First-principles data

We ran DFT-PBEsol on GaAl2B2N5 (R3m) and found that its frequency of the lowest Γ-point optical mode (negative values denote imaginary frequencies) is 112.1 1/cm, its average high-frequency dielectric constant is 5.068, its directionally averaged long-wavelength refractive index is 2.251 and its birefringence n$_{∥}$ − n$_{⊥}$ relative to the optic axis is -0.018. When H2ZrMoO6 (R-3) is calculated with GW (G0W0@PBE), the theoretical E$_{g}$^dir is 2.768 eV. When TiCdN$_{2}$ (No. 166) (+1.6% biaxial strain in the (0001) plane, other dimensions held) is calculated with DFT-PBE, the theoretical E$_{g}$^dir is 1.118 eV. We ran SevenNet-l3i5 (machine-learned potential) on Mo7CrN8 (P3m1) and found that its formation energy is -0.43 eV per atom.